Calculated properties

Task: estimate the r2SCAN result for a Si dangling bond (backed by two Si and one Ge, a centre of the Pb family) near the interface of Si0.5Ge0.5(001)/SiO2 interface with Si0.5Ge0.5 pseudomorphically strained to Si (0.9 Å into the Si0.5Ge0.5 from interface 1, total charge 0, reaction: Si• + H2 → Si-H + H) (remark: one path at one site in one model; the released atom ends up bonded, not free; the reactants have a lower arrangement; only H's modes are counted; the same calculation in HSE06 missed its lab check).
Answer: zero-point correction to the forward barrier (with hydrogen) -0.134 eV, zero-point correction to the forward barrier (with deuterium) -0.095 eV, zero-point correction to the reverse barrier (with hydrogen) -0.189 eV, zero-point correction to the reverse barrier (with deuterium) -0.134 eV, zero-point correction to the reaction energy (with hydrogen) 0.055 eV and zero-point correction to the reaction energy (with deuterium) 0.039 eV

Q: What does LDA on r2SCAN+rVV10 geometries give for a Pca2_1 HfO2 (010) slab in vacuum (3 cation layers) (polar axis c, bare) (remark: not checked against measurements)?
A: The energy of the crystal that it was cut from relative to the bulk monoclinic (P21/c) phase is 48.6 meV per cation.

Q: What does r2SCAN give for an ordered alloy with Sc on 1 of 6 Al sites in AlN (P63mc) (wurtzite structure, neutral Al5ScN6 cell of symmetry P31m, in tension along [0001], other stresses relaxed)?
A: The transverse strain (perpendicular to the load and to [2-1-10], at 1% tensile strain) is -0.2 %, the transverse strain (perpendicular to the load and to [2-1-10], at 2.5% tensile strain) is -0.6 %, the transverse strain (perpendicular to the load and to [2-1-10], at 5% tensile strain) is -1.0 %, the transverse strain (perpendicular to the load and to [2-1-10], at 7.5% tensile strain) is -1.4 %, the transverse strain (perpendicular to the load and to [2-1-10], at 10% tensile strain) is -1.7 % and the transverse strain (perpendicular to the load and to [2-1-10], at 12.5% tensile strain) is -2.0 %.

Task: estimate the r2SCAN with HSE06 band edges result for a Co interstitial defect in zinc-blende GaP (F-43m, #216) (remark: a lower state may be missing; such peaks were too low in GaN).
Answer: emission peak if radiative (hole capture at charge 0) 1.01 eV

Task: estimate the harmonic transition-state theory on rev-vdW-DF2 result for the reaction Cu(C2H4)* → Cu* + C2H4* on Al-terminated θ-CuAl2(001) (remark: this method missed its lab check on barriers).
Answer: log10 of the forward rate constant in s⁻¹ (200 °C) 10.2, log10 of the forward rate constant in s⁻¹ (300 °C) 10.4 and log10 of the forward rate constant in s⁻¹ (400 °C) 10.6

Q: What does r2SCAN (VASP) give for As_Ga at the (111) extrinsic stacking fault in GaAs (F-43m, #216) (charge 0) (remark: not checked against measurements)?
A: The segregation energy (on the site nearest the fault plane, negative if bound) is -0.114 eV, the segregation energy (on the lowest site near the fault, negative if bound) is -0.115 eV and the change in the fault energy per 1% of sites (of the Ga sites, estimated for a dilute random solution) is -3.6 mJ/m².

Task: estimate the r2SCAN result for Al2O3 (R-3c) (corundum-type structure, in tension along [2-1-13], other stresses relaxed).
Answer: Young's modulus (at small strain) 432 GPa

Task: estimate the r2SCAN + T-matrix and Boltzmann transport result for Ca on C's site in C (Fd-3m) (charge -1, 1 unpaired electron, no free-carrier scattering, 1e20 defects/cm³) (remark: this method missed its lab check on dopants that give free carriers; leaves out scattering by the defect's spin or reorientation).
Answer: lattice thermal conductivity at 300 K (with only the defect's mass change) 808 W/(m K) and lattice thermal conductivity at 300 K (with only the defect's force-constant change) 521 W/(m K)

Task: estimate the PBEsol ΔSCF on r2SCAN+rVV10 geometries result for a C atom (bonded to 3 H and O) of intact adsorbed MeOH on clean (100) surface of germanium with p(2×2) ordering of buckled dimers (coverage 0.78 per nm²) (remark: not checked against measurements; less sure, as electrons probably drifted into a level that the hole pulls down).
Answer: core-level C 1s binding-energy shift (relative to C bonded to 3 H and O in gaseous MeOH) -0.92 eV

Task: estimate the r2SCAN+rVV10 result for TiO2(101) (anatase, initially bare) after HF adsorption to a surface coverage of 2.6 per square nanometer (1.16 nm² cell).
Answer: mean Bader charge (added H bonded to 1 O) 0.62 e and mean H-O bond length (added H bonded to 1 O) 0.962 Å

Q: What does r2SCAN+rVV10//rev-vdW-DF2 give for the surface reaction SiI3N(C(CH3)(NCH3))(CH3)(ads) → Me-amd(ads) + SiI3(ads) on δ-Ni2Si(100) (Ni termination, b < a < c) (Me-amd: N,N'-dimethylacetamidinate) (remark: the same calculation in rev-vdW-DF2 missed its lab check; the path may rise further; only an estimate, as no saddle converged; further bonds break past the saddle)?
A: The energy of the transition state relative to the gas-phase reactant is -2.13 eV.

Q: What does r2SCAN with HSE06 band edges give for substitutional Bi on the Ga site in ZnInGaO4 (R3m, #160)?
A: The zero phonon line (hole capture at charge 0) is 1.52 eV, the relaxation energy (hole capture at charge 0) is 0.74 eV, the mean phonon energy (hole capture at charge 0) is 62 meV, the lower bound on the Huang Rhys factor (hole capture at charge 0) is 11.9, the classical barrier to nonradiative capture (hole capture at charge 0) is 0.20 eV and the emission width at 300 K (hole capture at charge 0) is 0.55 eV.